| Formula | Symmetry | Case | Functional | Remark | Isotropic component of the ⁹¹Zr hyperfine tensor [MHz] |
|---|---|---|---|---|---|
| monoclinic ZrO2 | P21/c | interstitial O, charge +1, spin 1/2, about C1 symmetry, nucleus: Zr with 7 O at 2.07 to 2.27 Å, 3.25 Å from the atom with the most spin | r2SCAN on HSE06 geometries | this charge is never the stable one; the isotropic part is numerically unsure by about 3 MHz; the isotropic part lacks core polarization; in a test radical the isotropic part was over 25% off the all-electron value | 3.10 |
| ordered Hf0.5Zr0.5O2 | Pc | N interstitial defect, polar orthorhombic phase, Hf and Zr in alternate (001) planes, charge +2, spin 1/2, about C1 symmetry, nucleus: Zr with 6 O at 2.06 to 2.25 Å and 1 N at 2.16 Å, 2.16 Å from the atom with the most spin | r2SCAN on HSE06 geometries | the isotropic part is numerically unsure by about 3 MHz; the isotropic part lacks core polarization; in a test radical the isotropic part was over 25% off the all-electron value | 6.66 |